When hexagonal YGa₂ in P6/mmm (r2SCAN structure) is calculated with DFT-HSE06 (remark: the lattice has imaginary phonons at 295 K in one or more functionals), the ballistic conductance per area (across the (0001) plane) is 0.413 ×10¹⁵ S/m², the ballistic conductance per area (across the (10-10) plane) is 0.497 ×10¹⁵ S/m², the ballistic conductance per area (across the (11-20) plane) is 0.496 ×10¹⁵ S/m² and the ballistic conductance per area (across the (10-11) plane) is 0.482 ×10¹⁵ S/m².
When hexagonal YHg₃ in P6₃/mmc (r2SCAN structure) is calculated with DFT-r2SCAN, the ballistic conductance per area (across the (0001) plane) is 0.522 ×10¹⁵ S/m², the ballistic conductance per area (across the (10-10) plane) is 0.533 ×10¹⁵ S/m², the ballistic conductance per area (across the (11-20) plane) is 0.551 ×10¹⁵ S/m² and the ballistic conductance per area (across the (10-11) plane) is 0.541 ×10¹⁵ S/m².
We ran LAK on orthorhombic Ni₃B in Pnma (r2SCAN structure, axes c < a < b) and found that its ballistic conductance per area (across the (001) plane) is 0.730 ×10¹⁵ S/m², its ballistic conductance per area (across the (100) plane) is 0.542 ×10¹⁵ S/m², its ballistic conductance per area (across the (010) plane) is 0.808 ×10¹⁵ S/m², its ballistic conductance per area (across the (110) plane) is 0.664 ×10¹⁵ S/m², its ballistic conductance per area (across the (101) plane) is 0.679 ×10¹⁵ S/m² and its ballistic conductance per area (across the (011) plane) is 0.775 ×10¹⁵ S/m².
We ran DFT-PBEsol on TiRuGe in Ima2 (r2SCAN structure, axes c < a < b) and found that its ballistic conductance per area (across the (111) plane) is 0.199 ×10¹⁵ S/m².
When B19 MoRh in Pmma (r2SCAN structure, axes b < a < c) is calculated with DFT-r2SCAN (remark: the lattice has imaginary phonons at 295 K in one or more functionals), the ballistic conductance per area (across the (111) plane) is 1.26 ×10¹⁵ S/m².
We ran DFT-PBEsol on cubic Pd₃Bi₂S₂ in I2₁3 (r2SCAN structure) and found that its ballistic conductance per area (across the (001) plane) is 0.250 ×10¹⁵ S/m², its ballistic conductance per area (across the (110) plane) is 0.252 ×10¹⁵ S/m² and its ballistic conductance per area (across the (111) plane) is 0.258 ×10¹⁵ S/m².
We ran DFT-HSE06 on Li2PtIn in F-43m (remark: not checked against measurements) and found that its ballistic conductance per area (across the (001) plane) is 0.830 ×10¹⁵ S/m², its ballistic conductance per area (across the (110) plane) is 0.789 ×10¹⁵ S/m², its ballistic conductance per area (across the (111) plane) is 0.800 ×10¹⁵ S/m² and its ballistic conductance per area (mean over all planes) is 0.805 ×10¹⁵ S/m².
When Hf2Cd in I4/mmm (r2SCAN structure) is calculated with DFT-PBEsol, the ballistic conductance per area (across the (001) plane) is 0.354 ×10¹⁵ S/m², the ballistic conductance per area (across the (100) plane) is 0.475 ×10¹⁵ S/m², the ballistic conductance per area (across the (110) plane) is 0.523 ×10¹⁵ S/m², the ballistic conductance per area (across the (101) plane) is 0.474 ×10¹⁵ S/m² and the ballistic conductance per area (across the (111) plane) is 0.522 ×10¹⁵ S/m².
We ran r2SCAN + SOC on β-Ta2H in C222 (r2SCAN structure, axes a < b < c) and found that its ballistic conductance per area (across the (001) plane) is 0.736 ×10¹⁵ S/m², its ballistic conductance per area (across the (100) plane) is 0.910 ×10¹⁵ S/m², its ballistic conductance per area (across the (010) plane) is 0.759 ×10¹⁵ S/m², its ballistic conductance per area (across the (110) plane) is 0.840 ×10¹⁵ S/m², its ballistic conductance per area (across the (101) plane) is 0.847 ×10¹⁵ S/m² and its ballistic conductance per area (across the (011) plane) is 0.798 ×10¹⁵ S/m².
We ran DFT-HSE06 on hexagonal LaRh₃B₂ in P6/mmm (r2SCAN structure) and found that its ballistic conductance per area (across the (0001) plane) is 1.06 ×10¹⁵ S/m², its ballistic conductance per area (across the (10-10) plane) is 0.404 ×10¹⁵ S/m², its ballistic conductance per area (across the (11-20) plane) is 0.408 ×10¹⁵ S/m² and its ballistic conductance per area (across the (10-11) plane) is 0.923 ×10¹⁵ S/m².
We ran LAK on orthorhombic Sc₃P₂ in Pnma (r2SCAN structure, axes b < a < c) and found that its ballistic conductance per area (across the (111) plane) is 0.322 ×10¹⁵ S/m².
When B2 ScPd is calculated with r2SCAN + SOC (remark: not checked against measurements), the ballistic conductance per area (across the (001) plane) is 0.835 ×10¹⁵ S/m², the ballistic conductance per area (across the (110) plane) is 0.949 ×10¹⁵ S/m², the ballistic conductance per area (across the (111) plane) is 1.01 ×10¹⁵ S/m² and the ballistic conductance per area (mean over all planes) is 0.945 ×10¹⁵ S/m².
We ran DFT-r2SCAN on tetragonal HfCuSi₂ in P4/nmm (r2SCAN structure) and found that its ballistic conductance per area (across the (001) plane) is 0.406 ×10¹⁵ S/m², its ballistic conductance per area (across the (100) plane) is 0.564 ×10¹⁵ S/m², its ballistic conductance per area (across the (110) plane) is 0.520 ×10¹⁵ S/m², its ballistic conductance per area (across the (101) plane) is 0.553 ×10¹⁵ S/m² and its ballistic conductance per area (across the (111) plane) is 0.521 ×10¹⁵ S/m².
When tetragonal Li₂PdH₂ in I4/mmm (r2SCAN structure) is calculated with DFT-HSE06, the ballistic conductance per area (across the (001) plane) is 0.0526 ×10¹⁵ S/m², the ballistic conductance per area (across the (100) plane) is 0.239 ×10¹⁵ S/m², the ballistic conductance per area (across the (110) plane) is 0.239 ×10¹⁵ S/m², the ballistic conductance per area (across the (101) plane) is 0.229 ×10¹⁵ S/m² and the ballistic conductance per area (across the (111) plane) is 0.235 ×10¹⁵ S/m².
When B2 LuAu in Pm3̄m (r2SCAN structure) is calculated with DFT-r2SCAN, the ballistic conductance per area (across the (001) plane) is 0.609 ×10¹⁵ S/m², the ballistic conductance per area (across the (110) plane) is 0.690 ×10¹⁵ S/m² and the ballistic conductance per area (across the (111) plane) is 0.733 ×10¹⁵ S/m².
When cubic LiNi₂Si in Fm3̄m is calculated with DFT-r2SCAN (remark: not checked against measurements), the ballistic conductance per area (across the (001) plane) is 1.15 ×10¹⁵ S/m², the ballistic conductance per area (across the (110) plane) is 1.19 ×10¹⁵ S/m², the ballistic conductance per area (across the (111) plane) is 1.23 ×10¹⁵ S/m² and the ballistic conductance per area (mean over all planes) is 1.19 ×10¹⁵ S/m².